Calculated properties

HSE06 on r2SCAN geometries predicts that an O atom (bonded to 3 In and 1 Ga; 3.68 Å from the defect) at interstitial H (charge -1; as a hydroxyl; nearest metals Ga at 2.4 Å, Zn at 2.5 Å, Zn at 2.5 Å, Zn at 2.9 Å and Ga at 3.1 Å) in low-density amorphous InGaZnO4 (5.53 g/cm³) (remark: such values missed their lab check; a learned potential made the glass; it may ionize in a larger cell; metals trap two of the electrons, and in HSE06 such forms are almost never as stable as charge +1; includes a lasting rearrangement of the glass) has a C_Q(¹⁷O) of -2.43 MHz.
r2SCAN predicts that an O atom (neighbours Ga at 1.80 Å (which has 4 O), Ga at 1.97 Å (5 O), In at 2.16 Å (6 O), In at 2.30 Å (5 O); 2.64 Å from the defect) at interstitial H (charge -1; as H on metal; nearest metals In at 1.9 Å, In at 1.9 Å, Ga at 2.7 Å, Ga at 2.8 Å and Ga at 3.3 Å) in amorphous In-Ga-O with In:Ga = 1:2 (remark: such values missed their lab check; a learned potential made the glass; usually not the lowest form at this charge; the sign means little, as η is near 1) has a C_Q(¹⁷O) of 2.81 MHz and an EFG tensor asymmetry of 0.90.
HSE06 on r2SCAN geometries predicts that an O atom (bonded to 2 In and 1 Ga; 3.81 Å from the defect) at an O vacancy (charge +2; the missing O was bonded to 2 In and 1 Ga; nearest metals Ga at 2.4 Å, In at 2.6 Å, Ga at 3.2 Å, In at 3.3 Å and Zn at 3.4 Å) in amorphous In-Ga-Zn oxide (In:Ga:Zn = 3:1:2) (remark: such values missed their lab check; a learned potential made the glass; the sign means little, as η is near 1) has a C_Q(¹⁷O) of 5.83 MHz.
HSE06 on r2SCAN geometries predicts that an O atom (bonded to 4 Ga; to 3 Ga without the defect; 2.87 Å from the defect) at interstitial H (charge -1; as H on metal; nearest metals Ga at 1.5 Å, Zn at 1.7 Å, Ga at 2.9 Å, Ga at 3.3 Å and Ga at 3.4 Å) in amorphous InGaZnO_x (In/Ga/Zn molar ratio 1/4/1) (remark: such values missed their lab check; a learned potential made the glass; usually not the lowest form at this charge) has a C_Q(¹⁷O) of 4.75 MHz.
r2SCAN predicts that an O atom (bonded to 3 In and 1 Ga; 3.29 Å from the defect) at interstitial H (charge -1; as H on metal; nearest metals In at 1.9 Å, In at 1.9 Å, Zn at 2.7 Å, In at 3.2 Å and In at 3.3 Å) in amorphous InGaZnO_x (In/Ga/Zn molar ratio 3/2/1) (remark: such values missed their lab check; a learned potential made the glass; usually not the lowest form at this charge) has a C_Q(¹⁷O) of -2.64 MHz and an EFG tensor asymmetry of 0.45.
LAK on r2SCAN geometries gives an O atom (bonded to 1 In and 2 Zn at 1.89 to 2.10 Å) in amorphous In-Zn oxide (In:Zn = 1:3) (defect-free, quenched sample 2) (remark: such values missed their lab check; a learned potential made the glass) a C_Q(¹⁷O) of 4.61 MHz.
r2SCAN predicts that an O atom (bonded to 1 In, 1 Ga and 2 Zn; 2.85 Å from the defect) at an O vacancy holding one H (charge -1; as H on metal; the missing O was bonded to 1 In, 2 Ga and 1 Zn; nearest metals Ga at 1.7 Å, Ga at 1.7 Å, Zn at 1.9 Å, In at 2.6 Å and Ga at 3.2 Å) in amorphous InGaZnO_x (In/Ga/Zn molar ratio 1/3/6) (remark: such values missed their lab check; a learned potential made the glass; metals trap two of the electrons, and in HSE06 such forms are almost never as stable as charge +1) has a C_Q(¹⁷O) of 3.32 MHz and an EFG tensor asymmetry of 0.30.
HSE06 on r2SCAN geometries predicts that an O atom (bonded to 1 Ga and 3 Zn; 2.84 Å from the defect) at an O vacancy (charge 0; the missing O was bonded to 1 Ga and 3 Zn; nearest metals Zn at 1.3 Å, Zn at 1.6 Å, Zn at 1.8 Å, Ga at 2.3 Å and Zn at 3.3 Å) in amorphous Ga-Zn-O with Ga:Zn = 1:5 (remark: such values missed their lab check; a learned potential made the glass; the sign means little, as η is near 1) has a C_Q(¹⁷O) of -3.48 MHz.
r2SCAN predicts that an O atom (bonded to 1 In and 3 Zn; 3.35 Å from the defect) at interstitial H (charge -1; as a hydroxyl; nearest metals Zn at 2.2 Å, Zn at 2.7 Å, In at 2.7 Å, Zn at 2.7 Å and Zn at 2.8 Å) in amorphous InGaZnO_x (In/Ga/Zn molar ratio 1/1/4) (remark: such values missed their lab check; a learned potential made the glass; it may ionize in a larger cell; metals trap two of the electrons, and in HSE06 such forms are almost never as stable as charge +1) has a C_Q(¹⁷O) of -1.96 MHz and an EFG tensor asymmetry of 0.47.
HSE06 on r2SCAN geometries gives an O atom (bonded to 3 In and 1 Zn; 3.01 Å from the defect) at an O vacancy holding one H (charge -1; as H on metal; the missing O was bonded to 1 In, 1 Ga and 2 Zn; nearest metals In at 1.4 Å, In at 2.1 Å, In at 2.1 Å, Zn at 3.0 Å and Ga at 3.4 Å) in amorphous InGaZnO_x (In/Ga/Zn molar ratio 4/2/3) (remark: such values missed their lab check; a learned potential made the glass; metals trap two of the electrons, and in HSE06 such forms are almost never as stable as charge +1) a C_Q(¹⁷O) of 2.09 MHz.
LAK on r2SCAN geometries predicts that an O atom (bonded to 2 In and 2 Zn; 3.10 Å from the defect) (the lower in coupling of 2 such) at an O vacancy (charge 0; the missing O was bonded to 3 In and 1 Zn; nearest metals Zn at 1.6 Å, In at 2.0 Å, In at 2.2 Å, In at 2.4 Å and In at 3.6 Å) in amorphous InGaZnO_x (In/Ga/Zn molar ratio 5/1/3) (remark: such values missed their lab check; a learned potential made the glass; it may ionize in a larger cell) has a C_Q(¹⁷O) of -3.29 MHz.
r2SCAN gives an O atom (bonded to 3 In and 1 Zn; 3.82 Å from the defect) at interstitial H (charge -1; as a hydroxyl; nearest metals Zn at 2.1 Å, In at 2.5 Å, In at 2.5 Å, In at 2.6 Å and In at 3.2 Å) in amorphous In-Zn-O with In:Zn = 5:1 (remark: such values missed their lab check; a learned potential made the glass; it may ionize in a larger cell; metals trap two of the electrons, and in HSE06 such forms are almost never as stable as charge +1) a C_Q(¹⁷O) of 3.65 MHz and an EFG tensor asymmetry of 0.77.
HSE06 on r2SCAN geometries predicts that an O atom (bonded to 2 Ga and 1 Zn; to 1 In, 2 Ga and 1 Zn without the defect; 3.90 Å from the defect) at interstitial H (charge -1; as a hydroxyl; nearest metals Ga at 2.3 Å, In at 2.5 Å, Ga at 2.6 Å, In at 2.8 Å and Ga at 2.9 Å) in amorphous InGaZnO_x (In/Ga/Zn molar ratio 1/2/1) (remark: such values missed their lab check; a learned potential made the glass; it may ionize in a larger cell; metals trap two of the electrons, and in HSE06 such forms are almost never as stable as charge +1; includes a lasting rearrangement of the glass) has a C_Q(¹⁷O) of -3.76 MHz.
LAK on r2SCAN geometries gives an O atom (bonded to 2 In and 2 Zn; 2.72 Å from the defect) at an O vacancy (charge 0; the missing O was bonded to 2 In and 2 Zn; nearest metals In at 1.5 Å, Zn at 1.9 Å, In at 2.6 Å, Zn at 3.0 Å and Zn at 3.0 Å) in amorphous In-Zn-O with In:Zn = 1:2 (remark: such values missed their lab check; a learned potential made the glass) a C_Q(¹⁷O) of 1.91 MHz.
r2SCAN gives an O atom (bonded to 2 In and 1 Ga; 2.94 Å from the defect) at an O vacancy (charge 0; the missing O was bonded to 3 In; nearest metals In at 1.4 Å, In at 2.1 Å, In at 2.2 Å, In at 3.2 Å and In at 3.6 Å) in amorphous InGaZnO_x (In/Ga/Zn molar ratio 10/1/1) (remark: such values missed their lab check; a learned potential made the glass) a C_Q(¹⁷O) of 5.55 MHz and an EFG tensor asymmetry of 0.44.
LAK on r2SCAN geometries predicts that an O atom (neighbours Zn at 1.96 Å (which has 4 O), Zn at 2.07 Å (4 O), In at 2.08 Å (5 O), In at 2.15 Å (5 O); 2.89 Å from the defect) at interstitial H (charge -1; as H on metal; nearest metals Ga at 1.6 Å, Zn at 2.1 Å, Zn at 3.0 Å, In at 3.2 Å and Zn at 3.3 Å) in amorphous InGaZnO_x (In/Ga/Zn molar ratio 1/1/2) (remark: such values missed their lab check; a learned potential made the glass; usually not the lowest form at this charge; includes a lasting rearrangement of the glass) has a C_Q(¹⁷O) of 2.49 MHz and an EFG tensor asymmetry of 0.26.
r2SCAN gives an O atom (bonded to 3 In; 3.13 Å from the defect) at an O vacancy (charge 0; the missing O was bonded to 2 In and 1 Ga; nearest metals Ga at 1.6 Å, In at 2.0 Å, In at 2.6 Å, In at 2.9 Å and In at 3.7 Å) in amorphous In-Ga-O with In:Ga = 3:1 (remark: such values missed their lab check; a learned potential made the glass) a C_Q(¹⁷O) of 5.43 MHz and an EFG tensor asymmetry of 0.57.
LAK on r2SCAN geometries predicts that an O atom (bonded to 2 In and 2 Zn; 2.81 Å from the defect) at an O vacancy (charge 0; the missing O was bonded to 1 In and 3 Zn; nearest metals In at 1.7 Å, Zn at 1.7 Å, Zn at 1.7 Å, Zn at 2.6 Å and Zn at 3.3 Å) in amorphous In-Zn-O with In:Zn = 1:1 (remark: such values missed their lab check; a learned potential made the glass) has a C_Q(¹⁷O) of 3.92 MHz.
HSE06 on r2SCAN geometries gives an O atom (bonded to 3 In; 1.69 Å from the defect) at interstitial H (charge -1; as a hydroxyl; nearest metals In at 2.2 Å, In at 2.4 Å, In at 2.5 Å, In at 3.0 Å and In at 3.4 Å) in amorphous In2O3 (remark: such values missed their lab check; a learned potential made the glass; it may ionize in a larger cell; metals trap two of the electrons, and in HSE06 such forms are almost never as stable as charge +1) a C_Q(¹⁷O) of 5.93 MHz.
HSE06 on r2SCAN geometries predicts that an O atom (bonded to 1 In, 1 Ga and 1 Zn; 1.78 Å from the defect) at interstitial H (charge -1; as a hydroxyl; nearest metals Ga at 2.4 Å, In at 2.7 Å, In at 2.8 Å, Ga at 3.1 Å and Zn at 3.4 Å) in amorphous In-Ga-Zn oxide (In:Ga:Zn = 1:3:2) (remark: such values missed their lab check; a learned potential made the glass; metals trap two of the electrons, and in HSE06 such forms are almost never as stable as charge +1; the sign means little, as η is near 1) has a C_Q(¹⁷O) of 3.16 MHz.
LAK on r2SCAN geometries predicts that an O atom (bonded to 3 Ga at 1.87 to 2.08 Å) in amorphous Ga2O3 (defect-free, quenched sample 4) (remark: such values missed their lab check; a learned potential made the glass; the sign means little, as η is near 1) has a C_Q(¹⁷O) of -4.22 MHz.
r2SCAN with semicore states gives an O atom (bonded to 1 In and 3 Zn at 1.98 to 2.13 Å) in amorphous InGaZnO_x (In/Ga/Zn molar ratio 2/1/2) (defect-free, quenched sample 2) (remark: such values missed their lab check; a learned potential made the glass; the sign means little, as η is near 1) a C_Q(¹⁷O) of -2.92 MHz.
HSE06 on r2SCAN geometries predicts that an O atom (bonded to 4 In; 2.73 Å from the defect) at an O vacancy holding two H (charge 0; as two H on metals; the missing O was bonded to 3 In; nearest metals In at 2.0 Å, In at 2.2 Å, In at 2.5 Å, Zn at 2.6 Å and In at 3.6 Å) in amorphous InGaZnO_x (In/Ga/Zn molar ratio 3/1/1) (remark: such values missed their lab check; a learned potential made the glass) has a C_Q(¹⁷O) of -2.29 MHz.
HSE06 on r2SCAN geometries predicts that an O atom (bonded to 3 In; to 3 In and 1 Ga without the defect; 2.72 Å from the defect) at an O vacancy holding one H (charge +1; as H on metal; the missing O was bonded to 1 In and 2 Ga; nearest metals Ga at 1.8 Å, In at 2.3 Å, Ga at 2.7 Å, In at 3.6 Å and In at 3.6 Å) in amorphous InGaZnO_x (In/Ga/Zn molar ratio 4/1/1) (remark: such values missed their lab check; a learned potential made the glass; the sign means little, as η is near 1) has a C_Q(¹⁷O) of 3.44 MHz.